gas-phase reaction e + CrF₄ → CrF₃ + F⁺ + 2e by PBE0-D3(BJ)//ωB97X-D3(BJ) (remark: not checked against measurements) => thermochemical threshold energy at 0 K 21.10 eV
gas-phase reaction BiH2(tBu) → BiH + isobutane by r2SCAN-D4//PBE0-D3(BJ) (remark: not checked against measurements; the products need a change of spin) => activation enthalpy at 298 K (one step) 138.2 kJ/mol
m-zirconium oxide, substitutional iridium impurity at the zirconium site (Ir_Zr) by r2SCAN with HSE06 band edges (remark: spin-orbit coupling matters here, and is left out; less sure for a partly filled d or f shell; the host's gap may be too narrow) => transition level above valence band (+2/+1) 1.25 eV, transition level below conduction band (+2/+1) 3.95 eV, transition level above valence band (+1/0) 1.83 eV, transition level below conduction band (+1/0) 3.38 eV, transition level above valence band (0/-1) 2.65 eV, transition level below conduction band (0/-1) 2.56 eV
4H-carborundum, substitutional nickel impurity at the silicon site (Ni_Si), 4H polytype, charge -1, spin 3/2, on the hexagonal site of Si, about C3v symmetry, nucleus: C with 4 Si at 1.88 to 1.89 Å, 4.75 Å from the atom with the most spin, mean of 3 alike by HSE06 hybrid DFT => principal ¹³C hyperfine value (smallest in size) 2.67 MHz, principal ¹³C hyperfine value (middle in size) 2.73 MHz, principal ¹³C hyperfine value (largest in size) 4.76 MHz, core-polarization part of the isotropic ¹³C hyperfine coupling -0.54 MHz
a shorted capacitor of tetragonal (P4mm) BaTiO3 (001) between SrO-ended SrRuO3(001) electrodes, 21 cation planes thick, ending in TiO2, cubic perovskite SrRuO3 strained to fit the film, abrupt single-domain model by LDA on r2SCAN+rVV10 geometries (remark: the same calculation in r2SCAN+rVV10 missed its lab check; a band edge may be pinned at the Fermi level; includes any change in the interface's bonding) => change in the electron barrier on polarization switching (pointing away from the electrode minus toward it) 0.76 eV
Mo((CH3)3CN)2(CH3NCH2)(N(CH3)2) adsorbed on Mo(110) precovered with 24.0 B per nm², simulation cell of 1.75 nm² in the surface plane by optB88-vdW//rev-vdW-DF2 (remark: the same calculation in rev-vdW-DF2 missed its lab check on clean surfaces; the search may have missed a lower arrangement of the layer) => formation energy (against Mo(s), CH4(g), NH3(g) and H2(g)) 6.59 eV, change in adsorption energy from the clean surface (positive if weaker) 1.34 eV
dissociative attachment process e + CH₂FCH₂ → F⁻ + C₂H₄ in the gas phase, parent molecule: 2-fluoroethyl radical by CCSD(T)//ωB97X-D3(BJ) (remark: not checked against measurements) => thermochemical threshold energy at 0 K -1.41 eV
amorphous phase of In-Ga-Zn-O with 1:3:6 cation stoichiometry, Zn atom (bonded to 4 O at 1.97 to 2.06 Å), undefected host, quenched structure no. 1 by r2SCAN with semicore states (remark: such values missed their lab check; a learned potential made the glass) => quadrupole coupling C_Q of ⁶⁷Zn 23.9 MHz
free pair of neutral lithium and nitrogen atoms, lowest-energy electronic state found by scalar-relativistic r2SCAN => highest occupied orbital energy (0.6 Å apart) -9.16 eV, highest occupied orbital energy (0.7 Å apart) -8.39 eV, highest occupied orbital energy (0.8 Å apart) -7.66 eV, highest occupied orbital energy (0.9 Å apart) -7.03 eV, highest occupied orbital energy (1 Å apart) -6.53 eV, highest occupied orbital energy (1.1 Å apart) -5.04 eV
low-density amorphous InGaZnO₄ (5.53 g/cm³), O atom (bonded to 3 In and 1 Zn; 2.82 Å from the defect) at an O vacancy holding one H (charge -1; as H on metal; the missing O was bonded to 3 In and 1 Ga; nearest metals Ga at 2.0 Å, In at 2.2 Å, In at 2.3 Å, In at 2.7 Å and In at 3.0 Å) by r2SCAN meta-GGA (remark: not checked against measurements; a learned potential made the glass; metals trap two of the electrons, and in HSE06 such forms are almost never as stable as charge +1; without the cell's charged background, about 0.2 eV higher per unit of positive charge; with the core hole its sign may differ) => initial-state O 1s binding-energy shift (relative to its element's mean in the defect-free film) 0.28 eV, initial-state O 1s binding-energy shift (relative to the same atom without the defect) -0.03 eV
the reaction RuCl3* → RuCl2* + Cl* on Al-terminated RuAl(100) by harmonic transition-state theory on rev-vdW-DF2 (remark: this method missed its lab check on barriers) => log10 of the backward rate constant in s⁻¹ (300 °C, per site at unit coverages) 6.8
gas-phase dissociative electron attachment e⁻ + SnMe3(vinyl) → SnMe2(vinyl) + CH3⁻ by r2SCAN-D4//ωB97X-D3(BJ) (remark: not checked against measurements) => thermochemical threshold energy at 0 K 2.78 eV
lone ruthenium adatom on a pseudomorphic Mo monolayer film on Ta(110) by DFT (PBEsol) (remark: the same calculation in r2SCAN+rVV10 missed its lab check on metal adatoms; the added element's arrangement is assumed) => adsorption energy from the free atom (negative if bound) -7.061 eV
Mo(NMe2)4 adsorbed on bare α-MoO3(010), coverage 0.77 per nm², intact by rev-vdW-DF2//r2SCAN+rVV10 (remark: not checked against measurements; electrons probably enter the slab's conduction band, so it's sensitive to the cell and method) => adsorption energy (negative if bound) -2.81 eV
zinc-blende GaP [F-43m], interstitial Ga, charge +2, spin 1/2, about Td symmetry, nucleus: Ga with 4 P at 2.34 to 2.45 Å, 4.86 Å from the atom with the most spin, mean of 4 alike by PBEsol on HSE06 geometries => net spin on the atom (in its Voronoi cell) 0.049 electrons
gaseous NH2Cl, name: chloroamine by B2GP-PLYP-D3(BJ)//ωB97X-D3(BJ) => vertical ionization energy 10.32 eV
gas-phase reaction WOBr4 + H2 → W(O)HBr3 + HBr by ωB97M(2)//PBE0-D3(BJ) (remark: not checked against measurements) => reaction enthalpy at 298 K 64.3 kJ/mol
one Al atom on free-standing single-layer 1H-MoS₂ with a lone substitutional Nb on one Mo position by r2SCAN+rVV10 (remark: this method missed its lab check) => binding energy (at its deepest site, against the free atom, positive if bound) 3.51 eV, energy relative to the free atom (at the transition state for passing through) 1.45 eV, energy relative to bulk Al (at its deepest site) 0.23 eV, energy relative to bulk Al (at the transition state for passing through) 5.19 eV, energy relative to an adatom on the pristine sheet (at its deepest site) -1.93 eV, energy relative to an adatom on the pristine sheet (at the transition state for passing through) 3.03 eV
gaseous PFBr, name: bromofluorophosphorus by ωB97M-V//ωB97X-D3(BJ) => P 3p share of the extra electron's orbital in the relaxed anion 85 %, Br 4p share of the extra electron's orbital in the relaxed anion 7 %, F 2p share of the extra electron's orbital in the relaxed anion 6 %, root-mean-square radius of the extra electron's orbital in the relaxed anion 1.7 Å
SiO₂(101) surface in the α-cristobalite phase with a silanol number of 4.9 OH/nm² (single silanols), etch step (*O)2SiF2 + PF5(g) → (*O)SiF3 + *OPF4 (PF5 breaking the Si-O back bond; once the site has reacted with 1 HF), periodic slab with a lateral area of 1.63 nm² by HSE06-D3(BJ)//r2SCAN+rVV10 (remark: r2SCAN+rVV10 missed its lab check on barriers; a barrierless path may exist) => activation barrier (from the adsorbed state) 1.69 eV, transition-state energy (relative to the separated reactants) 1.40 eV, reverse barrier 0.97 eV, overall barrier (largest rise from any state to a later one) 1.69 eV
N-N bond scission in adsorbed N₂ to give 2 N* on Rh(211) by optB88-vdW//rev-vdW-DF2 (remark: the same calculation in rev-vdW-DF2 missed its lab check) => activation barrier from the adsorbed reactant 1.29 eV, energy of the transition state relative to the gas-phase reactant 0.47 eV
Mg_i in a-Si:H ([H] = 10 at.%), defect charge 0, energetically preferred site of each cell, arithmetic mean over cells by r2SCAN+rVV10 on r2SCAN geometries (remark: not checked against measurements; a learned potential made the glass) => solution energy (against bulk Mg) -0.56 eV, solution energy (against a free Mg atom) -2.37 eV
adsorbed cyclo[C(CH₂CH₃)CH₂CH₂CH₂CH] on the Si-terminated IrSi(011) surface (axes b < a < c) by detailed balance with unit sticking on r2SCAN+rVV10//rev-vdW-DF2 (remark: the same calculation in rev-vdW-DF2 missed its lab check on binding energies) => log10 of the desorption rate constant in s⁻¹ (200 °C) 3.7, log10 of the desorption rate constant in s⁻¹ (300 °C) 6.2, log10 of the desorption rate constant in s⁻¹ (400 °C) 8.0
the reactant complex of the gas-phase ligand exchange SiH3N(CH3)2 + AlH(CH3)2 → SiH4 + Al(N(CH3)2)(CH3)2, singlet by ωB97X-D3(BJ) => Al-N distance (bond that the reaction forms) 2.06 Å, Al-N Mayer bond order (bond that the reaction forms) 0.44